Calculated properties

With TPSS, we obtain for monoclinic scandium tantalum cobalt silicide ScTaCoSi2 (space group C2/m, no. 12) a density of states within about 0.2 eV of the Fermi energy of 0.656 states/eV per atom.
With DFT-PBEsol, we obtain for FeNi3S4 (space group P-43m) (+3% biaxial strain in the (001) plane) a density ρ of 4.474 g/cm³, a mean nearest-neighbour distance of 2.165 Å, a d_min(Fe–first shell) of 2.148 Å, a maximum first-shell Fe–neighbour separation r_max of 2.148 Å and a perpendicular strain ε⊥ along the (001) normal of -1.457 %.